Computed values

| Crystal | Symmetry | System | Functional | Remark | Result |
|---|---|---|---|---|---|
| CaInN | P4/nmm | - | r2SCAN meta-GGA | - | density of states within about 0.4 eV of the Fermi level 0.098 states/eV per atom |
| B4 Co1 Ni8 Pd2 Pt1 | #8 | - | DFT (PBEsol) | - | density of states within about 0.4 eV of the Fermi level 0.834 states/eV per atom; spin polarisation near the Fermi level -14.94 %; largest spin moment on one atom 1.150 μB; energy of mixing from PdPtNi4B2 and CoPdNi4B2 in the Amm2 structure -1.518 meV/atom |
| Ta-V-Ni compound Ta2V3Ni | #166 | neutral Ta vacancy defect, 24-atom supercell | HISS | - | density of states within about 0.4 eV of the Fermi level 0.697 states/eV per atom |
| calcium silver aluminum silicide (CaAg4Al8Si) | #99 | neutral Si-on-Ag antisite defect (site 4 of 4), 28-atom supercell | DFT (PBEsol) | - | density of states within about 0.4 eV of the Fermi level 0.293 states/eV per atom |
| TaMo4CN4 | P3m1 | - | DFT (PBEsol) | - | density of states within about 0.4 eV of the Fermi level 0.393 states/eV per atom; shear modulus (Hill average) 215.6 GPa; Young's modulus (Hill average) 542.4 GPa; elastic constant C11 670.3 GPa; elastic constant C12 181.7 GPa; elastic constant C13 217.5 GPa |
| barium zinc silicide (Ba3Zn4Si4) | #12 | - | r2SCAN meta-GGA | - | density of states within about 0.4 eV of the Fermi level 0.289 states/eV per atom |
| La2Rh4AgSn3 | C222 | As substituting for Sn (8-fold site), 1 in 9 | r2SCAN meta-GGA | - | density of states within about 0.4 eV of the Fermi level 0.582 states/eV per atom |
| Ru-Rh-Co compound RuRh2Co2 | #156 | Au replacing Co (next to 9 Co and 3 Rh), doped with 25% gold | AM05 | - | density of states within about 0.4 eV of the Fermi level 1.255 states/eV per atom; spin polarisation near the Fermi level -9.48 %; net spin moment of the cell 4.793 μB; largest spin moment on one atom 1.719 μB |
| Ba2SrCr2O8 | R3m | neutral Cr vacancy (site 2 of 2), 26-atom cell | v2-sregTM | - | density of states within about 0.4 eV of the Fermi level 0.443 states/eV per atom; spin polarisation near the Fermi level 26.25 %; net spin moment of the cell 4.373 μB; largest spin moment on one atom 0.776 μB |
| Au3Ag2In3 | P63/mcm | Cd substituting for Ag, 1 in 8 | BEEF-vdW | - | density of states within about 0.4 eV of the Fermi level 0.298 states/eV per atom |
| gamma-TiAl | #123 | Ge replacing Al, 1 out of 16 | HSE06 hybrid DFT | - | density of states within about 0.4 eV of the Fermi level 0.571 states/eV per atom |
| calcium platinum germanide (Ca2PtGe3) | #191 | - | DFT (PBEsol) | - | density of states within about 0.4 eV of the Fermi level 0.260 states/eV per atom |
| Co-Pd-Ni compound Co2PdNi5 | #55 | neutral Pd vacancy defect, 32-atom supercell | DFT (PBEsol) | - | density of states within about 0.4 eV of the Fermi level 1.395 states/eV per atom; spin polarisation near the Fermi level -73.47 %; net spin moment of the cell 28.61 μB; largest spin moment on one atom 1.825 μB |
| Sc-Ag-Au-Al compound Sc3AgAu2Al3 | #159 | - | r2SCAN meta-GGA | - | density of states within about 0.4 eV of the Fermi level 0.360 states/eV per atom |
| nickel silicide (NiSi2) | #139 | Al replacing Ni, (001)-oriented, in-plane biaxial strain of -0.75%, 1 of 8 sites doped | DFT-LDA | - | density of states within about 0.4 eV of the Fermi level 0.302 states/eV per atom |
| barium copper oxide (Ba2CuO3) | #71 | - | r2SCAN+rVV10+SOC | - | density of states within about 0.4 eV of the Fermi level 0.125 states/eV per atom |
| Zr3TiN4 | I4/mmm | - | TASK | - | density of states within about 0.4 eV of the Fermi level 0.368 states/eV per atom |
| Y-Sc-Ga compound YScGa | #129 | Sm replacing Y, 1 out of 8 | PBEsol+SOC | doubtful: the cells may be in different spin or electronic states, so their differences needn't come from the stated change | density of states within about 0.4 eV of the Fermi level 1.368 states/eV per atom; net spin moment of the cell 12.9 μB |
| MnRu2As | Fm-3m | neutral H interstitial, 32-atom cell | r2SCAN meta-GGA | - | density of states within about 0.4 eV of the Fermi level 0.486 states/eV per atom; spin polarisation near the Fermi level 86.68 %; net spin moment of the cell 33 μB; largest spin moment on one atom 3.720 μB |
| α-Sr2VO4 | - | Cl replacing O (next to 1 V), 1 out of 20 | r2SCAN meta-GGA | - | density of states within about 0.4 eV of the Fermi level 0.207 states/eV per atom; spin polarisation near the Fermi level 95.93 %; net spin moment of the cell 6 μB; largest spin moment on one atom 1.066 μB |
| Zr6RhSn | Pm-3 | - | SCAN+rVV10 | - | density of states within about 0.4 eV of the Fermi level 1.095 states/eV per atom |
| TiRh5 | Cmmm | - | r2SCAN+rVV10 | - | density of states within about 0.4 eV of the Fermi level 0.965 states/eV per atom |
| Mg-Cu-Ag-Zn compound MgCuAgZn6 | #8 | - | MS-PBEl | - | density of states within about 0.4 eV of the Fermi level 0.265 states/eV per atom |
| r-TiAl2 | - | Zn replacing Ti, 1 out of 8 | OFR2 | - | density of states within about 0.4 eV of the Fermi level 0.453 states/eV per atom |